DFT results

We ran r²SCAN on As2 Pd4 Sb1 Sr1 (P4/mmm) and found that its unscreened plasma energy of free electrons is 4.84 eV, its least unscreened plasma energy over polarisations is 4.41 eV, its lowest plasmon is 13.53 eV, its plasmonic quality −ε1/ε2 at 633 nm is 0.23, its sunlight absorbed by an opaque piece is 43 % and its daylight through a 10 nm film is 40 %.
When CaCu4In8 (I4/mmm) is calculated with r²SCAN, the unscreened plasma energy of free electrons is 5.07 eV, the lowest plasmon is 11.83 eV, the plasmonic quality −ε1/ε2 at 633 nm is 0.89, the sunlight absorbed by an opaque piece is 23 %, the daylight through a 10 nm film is 14 % and the width of hyperbolic range is 0.00 eV.